formula; space group; theory; volume [Å³ per atom]
PtPb₃P₂; P1, No. 1; r2SCAN; 26